Relaxed structures from a DFT study of Ir on Zn's site in Zn2SnO4 (P4122)

They can include metastable forms and reference structures, such as a clean host or a free molecule. Learned potentials proposed many of the starting structures, and made any amorphous part.

A periodic cell (IrO64Sn16Zn31, charge +1), relaxed in r2SCAN with forces of up to 0.32 eV/Å left:
112
Lattice="6.133 6.133 -8.6148 6.133 -6.133 -8.6148 -6.133 6.133 -8.6148" pbc="T T T"
Zn 4.724 6.119 -23.673
O 6.065 4.578 -23.643
O 4.554 3.213 -21.627
O 4.565 6.084 -21.59
O 7.707 3.206 -21.456
Zn 6.133 4.764 -21.538
Zn 4.57 7.688 -20.439
O 2.933 4.553 -19.468
Sn 7.56 3.069 -19.386
O 6.194 4.571 -19.442
O 2.931 1.575 -19.306
O 6.191 1.565 -19.32
O 9.056 1.578 -19.29
O 2.919 7.71 -19.296
Zn 4.584 4.589 -18.309
O 1.541 0.105 -17.279
O 1.551 2.898 -17.313
O 7.713 2.937 -17.311
O 1.567 6.185 -17.284
O 1.578 9.069 -17.311
O 4.569 0.037 -17.18
O 10.723 0.106 -17.184
Sn 3.112 1.429 -17.243
Zn 6.132 1.363 -17.23
Sn 9.152 1.43 -17.22
O 4.551 2.936 -17.151
O 4.562 6.192 -17.175
Sn 3.065 7.567 -17.227
Zn 1.558 4.602 -16.125
Zn 1.55 10.7 -16.14
O 3.208 1.578 -15.173
O 9.334 1.575 -15.157
O 3.205 7.711 -15.159
Zn 4.756 -0.003 -15.068
O -0.069 1.557 -15.146
O 6.073 1.564 -15.141
Sn 4.705 3.069 -15.076
Zn -1.379 6.136 -15.079
Zn 4.753 6.138 -15.077
O -0.058 7.696 -15.137
Sn -1.429 9.197 -15.081
O 3.202 -1.575 -14.997
O 6.07 -1.567 -15.017
O 9.343 -1.569 -15.001
Sn -1.467 3.075 -15.038
O -0.071 4.549 -15.027
O 3.203 4.55 -14.992
O 6.069 4.571 -15.019
Zn 1.591 1.56 -13.991
Zn 7.673 1.563 -13.987
Zn 1.559 7.692 -14.005
O 4.554 -2.928 -13.005
O 4.563 -0.058 -12.973
O -1.584 3.203 -12.989
O 4.555 3.206 -13.007
O -1.567 6.074 -12.982
O 4.565 6.076 -12.972
O 7.715 -2.929 -12.859
Sn 3.063 -1.433 -12.925
Zn 6.13 -1.367 -12.925
Sn 9.201 -1.424 -12.929
O 1.565 -0.056 -12.875
O 7.698 -0.058 -12.865
Sn 3.066 4.7 -12.919
Zn 0.001 4.766 -12.921
Zn 6.131 4.763 -12.923
O 1.568 6.075 -12.874
O 1.575 3.205 -12.844
O 7.709 3.212 -12.835
Zn -1.541 7.696 -11.861
Zn 4.538 7.693 -11.858
Zn 4.572 1.559 -11.842
O 2.928 -1.582 -10.854
Sn 7.596 -3.06 -10.81
O 6.202 -1.585 -10.821
Zn 1.378 0.005 -10.77
Zn 7.509 0.002 -10.768
Sn 1.432 3.065 -10.77
Sn 7.56 3.063 -10.766
O -3.213 4.563 -10.846
O 0.06 4.566 -10.83
O 2.928 4.559 -10.849
O 6.2 4.577 -10.819
Zn 1.374 6.13 -10.779
O 6.2 -4.578 -10.706
O 0.059 1.566 -10.714
O 2.926 1.578 -10.689
O 6.189 1.563 -10.71
Zn 4.574 -1.532 -9.722
Zn -1.551 4.552 -9.7
Zn 4.582 4.566 -9.708
O 1.568 0.059 -8.673
O 1.577 2.924 -8.701
O 1.562 6.17 -8.667
Ir 6.132 -4.645 -8.621
O 4.564 0.052 -8.563
Zn -0.001 1.37 -8.616
Sn 3.066 1.433 -8.621
Zn 6.132 1.371 -8.616
O 4.58 -3.235 -8.533
O -1.578 2.923 -8.533
O 4.553 2.935 -8.536
Zn 1.545 -1.544 -7.539
Zn 1.548 4.552 -7.533
O 3.212 1.578 -6.552
O -0.061 1.566 -6.519
Sn -1.433 3.065 -6.464
O 3.196 -1.58 -6.379
Zn 1.561 1.555 -5.409
Sn 3.063 -1.425 -4.304
O 1.566 -0.049 -4.258
Zn 1.407 -0.014 -2.175

A periodic cell (IrO64Sn16Zn31, charge +3, atomic moments summing to 1.9 μB), relaxed in r2SCAN with forces of up to 0.45 eV/Å left:
112
Lattice="6.133 6.133 -8.6148 6.133 -6.133 -8.6148 -6.133 6.133 -8.6148" pbc="T T T"
O 6.02 4.626 -23.662
Zn 4.654 6.105 -23.625
O 4.55 3.209 -21.626
O 4.563 6.085 -21.586
O 7.698 3.212 -21.456
Sn 3.07 4.697 -21.535
Zn 6.128 4.755 -21.53
Zn 4.575 7.685 -20.425
O 2.951 4.542 -19.452
Sn 7.549 3.077 -19.392
O 6.194 4.579 -19.443
O 2.877 1.535 -19.294
O 6.18 1.565 -19.312
O 9.049 1.571 -19.285
O 2.921 7.71 -19.296
Zn 4.609 4.613 -18.291
O 1.506 2.845 -17.298
O 7.724 2.941 -17.31
O 1.561 6.192 -17.296
O 1.577 9.076 -17.315
O 4.562 0.027 -17.18
O 1.482 0.142 -17.216
O 10.781 0.137 -17.247
Sn 3.147 1.436 -17.234
Zn 6.133 1.356 -17.23
Sn 9.122 1.436 -17.229
O 4.542 2.942 -17.152
O 4.562 6.202 -17.165
Sn 3.067 7.572 -17.226
Zn 1.556 4.653 -16.109
Zn 1.54 10.632 -16.091
O -0.019 1.564 -15.276
O 9.388 1.535 -15.169
O 3.214 1.57 -15.177
O 3.202 7.712 -15.158
Zn 4.769 -0.006 -15.054
O 6.084 1.566 -15.149
Sn 4.714 3.077 -15.071
Zn 4.754 6.146 -15.08
Zn -1.377 6.158 -15.077
O -0.056 7.717 -15.137
Sn -1.446 9.198 -15.082
O 3.195 -1.57 -14.993
O 6.067 -1.566 -15.01
O 9.329 -1.561 -15.001
Sn -1.496 3.1 -15.035
O -0.081 4.533 -15.04
O 3.199 4.545 -15
O 6.07 4.579 -15.019
Zn 7.663 1.549 -13.967
Zn 1.56 7.695 -14.006
Zn 1.667 1.557 -13.939
O 4.558 -2.928 -12.997
O 4.562 -0.062 -12.966
O -1.58 3.19 -13.008
O 4.566 3.211 -13.006
O -1.571 6.062 -12.993
O 4.574 6.073 -12.967
Sn 3.061 -1.437 -12.921
Zn 6.126 -1.372 -12.927
O 1.557 -0.061 -12.88
O 7.702 -0.071 -12.854
O 1.573 3.205 -12.85
Sn 3.071 4.696 -12.928
Zn 0.004 4.761 -12.919
Zn 6.135 4.755 -12.931
O 1.57 6.071 -12.882
O 7.71 -2.944 -12.84
O 7.713 3.208 -12.838
Zn -1.531 7.683 -11.881
Zn 4.464 7.691 -11.908
Zn 4.572 1.56 -11.841
O 2.935 4.562 -10.856
Sn 7.625 -3.034 -10.813
O 2.932 -1.587 -10.849
O 6.212 -1.6 -10.806
Zn 1.376 0.013 -10.767
Zn 7.507 0.024 -10.77
Sn 1.435 3.063 -10.768
Sn 7.577 3.066 -10.768
O -3.198 4.572 -10.846
O 0.065 4.566 -10.837
O 6.243 4.626 -10.801
Zn 1.362 6.127 -10.794
O 0.06 1.569 -10.715
O 2.93 1.578 -10.69
O 6.188 1.584 -10.71
O 6.151 -4.57 -10.576
Zn 4.591 4.499 -9.758
Zn 4.574 -1.48 -9.738
Zn -1.533 4.53 -9.696
O 1.568 0.068 -8.681
O 1.578 2.923 -8.706
O 1.571 6.161 -8.668
Ir 6.125 -4.665 -8.62
O 4.569 0.059 -8.551
Zn -0.001 1.383 -8.616
Sn 3.064 1.439 -8.621
Zn 6.132 1.391 -8.616
O 4.625 -3.282 -8.547
O -1.58 2.923 -8.527
O 4.554 2.943 -8.534
Zn 1.521 -1.521 -7.556
Zn 1.531 4.531 -7.539
O 3.21 1.577 -6.551
O -0.063 1.57 -6.518
Sn -1.438 3.064 -6.463
O 3.178 -1.589 -6.393
Zn 1.555 1.552 -5.423
Sn 3.059 -1.435 -4.31
O 1.567 -0.048 -4.262
Zn 1.477 -0.029 -2.222

A periodic cell (IrO64Sn16Zn31, charge -1), relaxed in r2SCAN with forces of up to 0.36 eV/Å left:
112
Lattice="6.133 6.133 -8.6148 6.133 -6.133 -8.6148 -6.133 6.133 -8.6148" pbc="T T T"
Zn 4.775 6.122 -23.738
O 4.555 6.084 -21.671
O 4.538 3.2 -21.637
Zn 6.084 4.736 -21.499
O 7.679 3.203 -21.429
Zn 4.561 7.66 -20.484
O 2.923 4.676 -19.575
O 6.125 4.545 -19.395
O 6.189 1.538 -19.347
O 2.942 1.599 -19.294
O 9.034 1.57 -19.301
Sn 7.519 3.069 -19.349
O 2.938 7.739 -19.309
Sn 1.431 3.116 -19.211
Zn 4.387 4.489 -18.196
Ir 0.134 1.517 -17.353
O 2.423 3.559 -17.406
O 7.65 0.055 -17.282
O 7.792 2.94 -17.301
O 1.532 6.281 -17.279
O 1.583 9.1 -17.336
Zn 6.099 1.31 -17.21
Sn 9.193 1.395 -17.239
Sn 2.999 1.55 -17.195
O 4.54 6.202 -17.157
Sn 3.059 7.596 -17.232
O 10.572 -0.053 -17.132
O 4.471 0.075 -17.148
O 4.797 2.832 -17.089
Zn 1.536 10.713 -16.155
Zn 7.692 4.57 -16.146
Zn 1.597 4.681 -16.1
O 0.014 1.567 -15.224
O 9.374 1.6 -15.178
O 3.18 7.732 -15.153
Zn 4.724 0 -15.071
O 6.086 1.524 -15.058
O 3.212 1.604 -15.128
Sn -1.391 3.065 -15.108
Zn -1.374 6.142 -15.086
Zn 4.746 6.132 -15.066
O -0.068 7.702 -15.131
Sn -1.448 9.193 -15.085
O 3.171 -1.579 -14.978
O 6.049 -1.572 -15.02
Sn 4.756 3.058 -15.049
O -0.033 4.577 -15.036
O 6.107 4.579 -14.988
O -0.069 10.685 -15.019
O 3.27 4.577 -14.94
Zn 1.586 1.548 -13.982
Zn 7.722 1.558 -14.003
Zn 1.538 7.698 -13.985
O 4.519 -2.927 -12.996
Sn 9.161 -1.436 -12.964
O 4.536 -0.081 -12.96
O -1.54 3.187 -13.042
O 4.57 3.195 -12.98
Sn -3.04 4.683 -12.955
O -1.552 6.07 -12.991
O 4.566 6.079 -12.961
Sn 3.029 -1.439 -12.909
Zn 6.125 -1.404 -12.901
O 1.525 -0.066 -12.857
O 7.67 -0.054 -12.911
O 7.745 3.204 -12.855
Sn 3.084 4.688 -12.903
Zn 0.008 4.76 -12.922
Zn 6.142 4.786 -12.913
O 1.575 6.062 -12.876
O 7.676 -2.929 -12.764
O 1.571 3.199 -12.839
Zn 4.533 7.694 -11.85
Zn 4.571 1.54 -11.845
Zn -1.576 7.697 -11.841
O -3.183 4.553 -10.887
O 2.895 -1.577 -10.839
O 6.178 -1.535 -10.809
Zn 7.541 0.017 -10.791
Sn 1.412 3.053 -10.771
Sn 7.572 3.078 -10.788
O 2.911 4.54 -10.847
O 0.043 4.559 -10.816
O 6.201 4.567 -10.847
Zn 1.365 6.126 -10.782
Zn 1.315 -0.029 -10.749
O 0.036 1.557 -10.718
O 2.909 1.569 -10.684
O 6.201 1.574 -10.738
Zn 4.56 -1.535 -9.717
Zn -1.584 4.613 -9.67
Zn 4.591 4.561 -9.714
O 1.545 0.056 -8.661
O 1.557 2.916 -8.703
O -4.544 6.14 -8.738
O 4.641 -3.245 -8.589
O 4.548 0.055 -8.564
Zn -0.023 1.368 -8.605
Sn 3.045 1.425 -8.615
Zn 6.111 1.406 -8.643
O -1.584 2.943 -8.523
O 4.553 2.9 -8.542
Zn 1.529 4.564 -7.546
O -0.075 1.574 -6.498
O 3.187 1.573 -6.546
O 3.247 -1.589 -6.412
Sn -1.455 3.07 -6.45
O 3.165 4.512 -6.396
Zn 1.54 1.601 -5.34
O 1.604 -0.071 -4.293
Zn 1.464 0.012 -2.208
O 0.069 1.49 -2.226

A periodic cell (IrO64Sn16Zn31, charge +2, atomic moments summing to 1 μB), relaxed in r2SCAN with forces of up to 0.32 eV/Å left:
112
Lattice="6.133 6.133 -8.6148 6.133 -6.133 -8.6148 -6.133 6.133 -8.6148" pbc="T T T"
O 6.044 4.599 -23.651
Zn 4.69 6.113 -23.651
O 4.55 3.209 -21.629
O 4.564 6.088 -21.594
O 7.702 3.208 -21.456
Zn 6.129 4.757 -21.537
Zn 4.569 7.688 -20.433
O 2.943 4.55 -19.468
Sn 7.555 3.071 -19.391
O 6.19 4.572 -19.444
O 2.905 1.551 -19.305
O 6.183 1.565 -19.316
O 9.048 1.57 -19.289
O 2.915 7.711 -19.298
Zn 4.594 4.597 -18.299
O 1.504 0.121 -17.258
O 1.525 2.877 -17.303
O 7.719 2.934 -17.314
O 1.562 6.187 -17.29
O 1.573 9.072 -17.314
O 4.558 0.032 -17.182
O 10.749 0.118 -17.202
Sn 3.116 1.43 -17.244
Zn 6.128 1.361 -17.231
Sn 9.14 1.43 -17.226
O 4.536 2.934 -17.152
O 4.557 6.195 -17.173
Sn 3.061 7.57 -17.227
Zn 7.656 4.598 -16.17
Zn 1.551 4.632 -16.106
Zn 1.544 10.667 -16.116
O -0.041 1.581 -15.224
O 3.207 1.572 -15.18
O 9.35 1.554 -15.164
O 3.199 7.709 -15.16
Zn 4.761 -0.008 -15.062
O 6.074 1.564 -15.149
Sn 4.703 3.071 -15.073
Zn -1.386 6.149 -15.08
Zn 4.748 6.142 -15.079
O -0.061 7.704 -15.138
Sn -1.439 9.198 -15.084
O 3.197 -1.574 -14.999
O 6.067 -1.57 -15.016
O 9.333 -1.565 -15.008
Sn -1.499 3.085 -15.041
O -0.09 4.539 -15.033
O 3.197 4.547 -14.994
O 6.064 4.574 -15.021
Zn 1.618 1.559 -13.976
Zn 7.664 1.556 -13.98
Zn 1.556 7.693 -14.005
O 4.554 -2.931 -13.004
O 4.56 -0.062 -12.972
O -1.591 3.196 -13.004
O 4.555 3.206 -13.008
O -1.575 6.064 -12.99
O 4.563 6.072 -12.969
Sn 3.06 -1.437 -12.928
Zn 6.124 -1.372 -12.929
Sn 9.206 -1.429 -12.935
O 1.559 -0.059 -12.885
O 7.699 -0.067 -12.863
Sn 3.063 4.694 -12.923
Zn -0.001 4.76 -12.92
Zn 6.127 4.757 -12.927
O 1.564 6.07 -12.881
O 7.713 -2.936 -12.847
O 1.568 3.202 -12.85
O 7.705 3.21 -12.837
Zn -1.537 7.687 -11.872
Zn 4.501 7.69 -11.88
Zn 4.567 1.557 -11.843
O 2.929 -1.586 -10.856
O 2.927 4.559 -10.852
Sn 7.62 -3.051 -10.808
O 6.213 -1.595 -10.819
Zn 1.372 0.006 -10.774
Zn 7.506 0.016 -10.772
Sn 1.429 3.062 -10.774
Sn 7.56 3.07 -10.766
O -3.213 4.57 -10.848
O 0.055 4.563 -10.834
O 6.214 4.605 -10.812
Zn 1.36 6.126 -10.791
O 0.055 1.565 -10.716
O 2.922 1.574 -10.691
O 6.184 1.573 -10.711
O 6.157 -4.55 -10.629
Zn 4.576 -1.508 -9.741
Zn -1.551 4.54 -9.699
Zn 4.58 4.538 -9.73
O 1.564 0.063 -8.681
O 1.574 2.919 -8.709
O 1.562 6.165 -8.67
Ir 6.136 -4.656 -8.623
O 4.563 0.05 -8.562
Zn -0.005 1.375 -8.617
Sn 3.063 1.434 -8.623
Zn 6.128 1.377 -8.616
O 4.609 -3.267 -8.547
O -1.583 2.922 -8.531
O 4.55 2.937 -8.537
Zn 1.536 4.538 -7.542
O 3.207 1.577 -6.554
O -0.065 1.567 -6.52
Sn -1.441 3.061 -6.465
O 3.176 -1.582 -6.388
Zn 1.555 1.556 -5.418
Sn 3.052 -1.429 -4.306
O 1.559 -0.045 -4.26
Zn 1.436 -0.015 -2.205

A periodic cell (IrO64Sn16Zn31, charge +1, atomic moments summing to 1.8 μB), relaxed in r2SCAN with forces of up to 0.28 eV/Å left:
112
Lattice="6.133 6.133 -8.6148 6.133 -6.133 -8.6148 -6.133 6.133 -8.6148" pbc="T T T"
Zn 4.712 6.095 -23.683
O 4.534 3.179 -21.634
O 4.562 6.045 -21.593
Zn 6.068 4.628 -21.534
O 7.716 3.176 -21.441
Zn 4.555 7.678 -20.482
O 2.927 4.545 -19.464
Sn 7.577 3.056 -19.372
O 6.199 4.557 -19.448
O 2.932 1.573 -19.276
O 6.192 1.57 -19.316
O 9.085 1.59 -19.283
O 2.922 7.712 -19.306
Zn 4.57 4.562 -18.31
O 7.712 0.063 -17.28
O 1.569 2.913 -17.283
O 7.731 2.938 -17.307
O 1.571 6.187 -17.286
O 1.582 9.055 -17.313
O 1.563 0.068 -17.243
O 4.568 0.06 -17.159
O 10.711 0.066 -17.151
Sn 3.07 1.435 -17.209
Zn 6.135 1.373 -17.222
Sn 9.207 1.44 -17.216
O 4.579 6.195 -17.208
Zn 0.004 7.499 -17.229
Sn 3.072 7.563 -17.238
O 4.559 2.925 -17.134
Zn 1.563 4.578 -16.142
Zn 1.558 10.696 -16.139
O 3.217 7.701 -15.172
Zn 4.781 -0.005 -15.064
O 3.268 1.57 -15.128
O 6.094 1.571 -15.124
O 9.358 1.576 -15.145
Sn -1.465 3.1 -15.056
Sn 4.729 3.081 -15.07
Zn -1.406 6.145 -15.092
Zn 4.775 6.137 -15.111
O -0.069 7.693 -15.143
Sn -1.458 9.183 -15.098
O 6.081 -1.572 -15.018
O 9.323 -1.59 -14.992
O -0.075 1.56 -15.035
O -0.073 4.58 -15.025
O 3.226 4.573 -14.998
O 6.09 4.58 -15.016
O -0.082 10.678 -15.035
Zn 7.698 1.561 -13.982
Zn 1.557 7.699 -14.03
Ir 1.497 1.568 -13.802
O 4.592 -2.957 -13.021
O 1.518 -0.23 -13.015
O 4.538 -0.077 -12.968
O -1.587 3.222 -12.996
O 4.535 3.218 -13.002
O -1.584 6.095 -12.979
O 4.607 6.108 -12.987
Sn 3.106 -1.525 -12.933
Sn 9.184 -1.451 -12.921
Zn 6.142 -1.383 -12.921
O 7.697 -0.062 -12.863
O 1.537 3.366 -12.896
Sn -3.075 4.712 -12.904
Sn 3.104 4.775 -12.933
Zn 6.146 4.768 -12.918
Zn -0.011 4.854 -12.926
O 1.586 6.12 -12.855
O 7.706 -2.938 -12.826
O 7.707 3.214 -12.832
Zn 4.594 1.559 -11.853
Zn -1.566 7.692 -11.827
O 2.915 -1.556 -10.868
O 2.922 4.562 -10.87
Sn 7.574 -3.074 -10.752
O 6.192 -1.578 -10.821
Zn 7.506 -0.004 -10.767
O 0.085 1.563 -10.784
O 2.884 1.578 -10.751
Sn 1.414 3.103 -10.76
Sn 7.559 3.072 -10.763
O -3.212 4.566 -10.838
O 0.055 4.597 -10.828
O 6.191 4.578 -10.818
Zn 1.39 6.154 -10.758
O 6.201 -4.572 -10.699
Zn 1.363 -0.028 -10.735
O 6.191 1.565 -10.713
Zn 4.583 -1.565 -9.694
Zn -1.567 4.587 -9.688
Zn 4.578 4.584 -9.692
O 1.565 0.067 -8.682
O 1.574 2.932 -8.715
Zn 6.135 -4.76 -8.627
O 4.553 0.061 -8.588
Zn -0.003 1.384 -8.639
Sn 3.063 1.442 -8.645
O -1.56 2.919 -8.558
O 4.539 2.927 -8.557
O 4.589 -3.217 -8.502
Zn 1.561 -1.545 -7.538
Zn 1.555 4.577 -7.536
O 3.192 1.569 -6.572
O -0.041 1.562 -6.542
Sn -1.414 3.051 -6.49
O 3.194 -1.556 -6.368
O -2.909 4.524 -6.384
Zn 1.559 1.556 -5.387
O 1.569 -0.047 -4.242
Zn -1.534 1.564 -3.216
Zn 1.39 0 -2.135

A periodic cell (IrO64Sn16Zn31, charge +1, atomic moments summing to 3.7 μB), relaxed in r2SCAN with forces of up to 0.28 eV/Å left:
112
Lattice="6.133 6.133 -8.6148 6.133 -6.133 -8.6148 -6.133 6.133 -8.6148" pbc="T T T"
Zn 4.682 6.107 -23.712
O 6.077 4.593 -23.621
O 4.561 3.208 -21.622
O 4.591 6.074 -21.603
Sn 3.07 4.703 -21.53
Zn 6.116 4.693 -21.52
O 7.723 3.199 -21.442
O 2.934 4.565 -19.466
Sn 7.564 3.05 -19.37
O 6.201 4.564 -19.434
O 2.926 1.582 -19.312
O 6.187 1.559 -19.327
O 9.059 1.569 -19.306
O 2.933 7.719 -19.301
Zn 4.572 4.582 -18.304
O 1.559 0.079 -17.269
O 7.696 0.051 -17.286
Sn 3.081 1.435 -17.258
O 1.575 2.918 -17.317
O 7.703 2.925 -17.308
O 1.571 6.193 -17.28
O 1.583 9.065 -17.313
O 4.563 0.049 -17.172
O 10.692 0.064 -17.184
Zn 6.13 1.366 -17.228
Sn 9.184 1.432 -17.242
O 4.568 6.196 -17.176
Zn 0.007 7.51 -17.23
Sn 3.067 7.571 -17.232
O 4.556 2.928 -17.148
Zn 1.558 4.576 -16.152
Zn 7.672 4.576 -16.154
O -0.139 1.596 -15.203
O 3.234 1.572 -15.173
O 9.329 1.584 -15.169
O 3.213 7.714 -15.161
Zn 4.77 -0.011 -15.075
O 6.07 1.565 -15.131
Sn 4.714 3.078 -15.082
Zn 4.753 6.147 -15.078
Zn -1.369 6.158 -15.066
O -0.048 7.71 -15.128
Sn -1.425 9.206 -15.079
O 3.206 -1.581 -14.967
O 6.078 -1.564 -15.016
O 9.342 -1.572 -14.988
O 3.202 4.547 -14.987
O -0.071 4.556 -15.023
O 6.07 4.581 -15.02
Ir 1.45 1.452 -14.001
Zn 7.681 1.569 -13.993
Zn 1.569 7.683 -14.005
O 4.594 -2.959 -13.007
O 4.558 -0.068 -12.969
O -1.581 3.207 -13.033
O 4.551 3.202 -13.012
O -1.568 6.079 -12.978
O 4.574 6.075 -12.98
Sn 3.131 -1.509 -12.89
Zn 6.152 -1.368 -12.924
O 7.711 -0.049 -12.869
Sn 3.084 4.709 -12.917
Zn -0.012 4.771 -12.922
Zn 6.141 4.764 -12.922
O 1.567 6.065 -12.872
O 7.72 -2.917 -12.844
O 1.606 -0.13 -12.79
O 1.582 3.227 -12.815
O 7.711 3.215 -12.837
Zn -1.553 1.563 -11.848
Zn 4.576 1.561 -11.84
Zn -1.558 7.692 -11.848
Zn 4.577 7.675 -11.843
O -3.206 4.564 -10.851
O 2.923 4.553 -10.852
Sn 7.572 -3.052 -10.782
O 2.93 -1.591 -10.836
O 6.195 -1.557 -10.825
Zn 7.518 0.011 -10.766
Sn 7.566 3.069 -10.766
O 0.058 4.558 -10.83
O 6.195 4.573 -10.823
Zn 1.371 6.129 -10.774
O 6.203 -4.562 -10.736
Zn 1.388 -0.025 -10.686
O 0.076 1.554 -10.724
O 2.924 1.571 -10.678
O 6.194 1.569 -10.713
Sn 1.438 3.066 -10.732
Zn 4.586 -1.543 -9.687
Zn -1.56 4.569 -9.696
Zn 4.578 4.568 -9.7
Zn 6.104 -4.752 -8.699
O 1.579 2.929 -8.68
O 1.575 0.067 -8.645
O 4.57 0.064 -8.551
Zn 0 1.374 -8.611
Sn 3.076 1.443 -8.605
O 4.544 -3.205 -8.546
O -1.57 2.928 -8.533
O 4.563 2.936 -8.528
Zn -4.569 4.577 -7.535
Zn 1.56 4.576 -7.528
Sn 4.617 -3.005 -6.495
O -0.051 1.568 -6.52
O 3.217 1.59 -6.54
Sn -1.421 3.064 -6.467
O 3.173 -1.537 -6.378
Zn 1.563 1.566 -5.389
Sn 3.06 -1.422 -4.303
O 1.568 -0.047 -4.254
Zn 1.383 -0.002 -2.162

A periodic cell (IrO64Sn16Zn31, charge +3, atomic moments summing to 1.9 μB), relaxed in r2SCAN with forces of up to 0.28 eV/Å left:
112
Lattice="6.133 6.133 -8.6148 6.133 -6.133 -8.6148 -6.133 6.133 -8.6148" pbc="T T T"
Zn 4.829 6.165 -23.681
O 6.121 4.619 -23.639
O 4.599 3.26 -21.627
Zn 6.165 4.829 -21.553
O 4.619 6.116 -21.596
O 7.707 3.322 -21.473
Sn 3.108 4.741 -21.541
O 2.936 4.559 -19.477
O 6.225 4.641 -19.456
O 2.935 1.588 -19.411
Sn 7.589 3.121 -19.392
O 6.216 1.624 -19.343
O 9.078 1.614 -19.306
O 2.927 7.705 -19.29
Zn 4.57 4.593 -18.337
Sn 3.092 1.391 -17.4
O 1.567 2.866 -17.384
O 7.756 0.087 -17.273
Zn 6.176 1.381 -17.264
O 7.745 2.948 -17.313
O 1.549 6.184 -17.29
O 1.575 9.063 -17.323
O 4.609 0.064 -17.228
O 10.774 0.099 -17.16
Sn 9.252 1.46 -17.225
Sn 3.049 7.552 -17.219
O 4.52 2.921 -17.146
O 4.527 6.132 -17.092
Zn 1.398 4.546 -16.283
O 3.231 1.32 -15.296
Zn 4.841 -0.073 -15.143
O 6.097 1.554 -15.143
O 9.457 1.572 -15.144
Sn 4.702 2.993 -15.113
Zn -1.381 6.172 -15.06
Zn 4.82 6.195 -15.066
O -0.04 7.728 -15.125
O 3.222 7.666 -15.138
Sn -1.39 9.243 -15.077
O 9.394 -1.533 -14.991
Sn -1.389 3.097 -15.037
O 5.962 4.528 -14.95
O -0.081 4.618 -14.989
O 0.229 1.673 -14.925
O 2.723 3.914 -14.871
Zn 7.748 1.563 -13.995
Ir 1.992 1.991 -14.008
Zn 1.56 7.74 -14.007
O 1.667 0.234 -13.078
O 3.912 2.729 -13.128
O 4.53 -2.936 -13.021
Sn 3.093 -1.384 -12.96
O 4.614 -0.076 -13.005
O -1.582 3.223 -12.977
O 4.526 5.964 -13.048
O -1.589 6.1 -12.967
O 7.729 -2.878 -12.88
Zn 6.173 -1.373 -12.941
O 7.73 -0.038 -12.879
O 7.666 3.223 -12.859
Sn 2.994 4.704 -12.885
Zn 6.195 4.827 -12.929
O 1.552 6.094 -12.858
Zn -0.076 4.84 -12.845
O 1.323 3.226 -12.703
Zn -1.52 7.748 -11.898
Zn 4.552 7.705 -11.887
Zn -1.545 1.57 -11.82
Zn 4.544 1.412 -11.719
O 2.917 -1.484 -10.886
O 2.919 4.522 -10.852
O 6.138 4.533 -10.905
O -3.233 4.554 -10.859
Sn 7.56 -3.063 -10.837
O 6.191 -1.565 -10.834
Zn 7.527 -0.005 -10.78
Sn 7.555 3.051 -10.779
O 0.06 4.611 -10.764
Zn 1.396 0.031 -10.674
O 6.184 1.552 -10.713
Zn 1.377 6.179 -10.737
O 0.048 1.565 -10.64
O 2.862 1.572 -10.619
Sn 1.386 3.093 -10.594
Zn 4.59 -1.534 -9.689
Zn -1.595 4.538 -9.681
Zn 4.599 4.58 -9.659
Zn 6.162 -4.732 -8.714
O -4.568 6.186 -8.746
O 1.551 0.062 -8.584
O 4.564 0.066 -8.551
Zn -0.022 1.343 -8.568
Zn 6.129 1.394 -8.61
O 1.583 2.937 -8.586
O 4.646 -3.21 -8.499
Sn 3.066 1.435 -8.548
O -1.58 2.894 -8.523
O 4.557 2.94 -8.525
Zn -4.551 4.596 -7.566
Zn 1.57 -1.571 -7.513
Zn 1.614 4.619 -7.49
O -0.036 1.571 -6.479
O 3.252 1.6 -6.505
Sn -1.423 3.057 -6.463
O 3.192 -1.601 -6.368
O -0.033 4.545 -6.418
O -2.904 4.552 -6.405
Zn 1.608 1.607 -5.378
Sn 3.06 -1.428 -4.31
O 1.575 -0.039 -4.287
Zn 1.352 -0.013 -2.202
O 0.055 1.552 -2.194
